At the HSE06, of the electrons alone, at long wavelengths level, trigonal BaZnO$_2$ (P3$_1$21) shows a RI of 1.898 and an optical birefringence of 0.006.
At the PBE0, of the electrons alone, at long wavelengths level, triclinic Sr$_{12}$Al$_{14}$O$_{33}$ (P1) shows a RI of 1.600 and an optical birefringence of 0.009.
According to r2SCAN, of the electrons alone, at long wavelengths, tetragonal Ga$_2$TeS$_2$ (I4$_1$md) has a RI of 2.415 and an optical birefringence of 0.083.
According to HSE06, of the electrons alone, at long wavelengths, trigonal Mg$_4$Mo$_2$O$_9$ (P$\bar{3}$c1) has a RI of 2.125 and an optical birefringence of 0.292.
According to r2SCAN, of the electrons alone, at long wavelengths, BiNbO4 (P-1) has a RI of 2.395 and an optical birefringence of 0.120.
At the HSE06, on the structure from r2SCAN+U, of the electrons alone, at long wavelengths level, orthorhombic TiVO$_4$ (Cmmm) shows a RI of 2.606 and an optical birefringence of 0.128.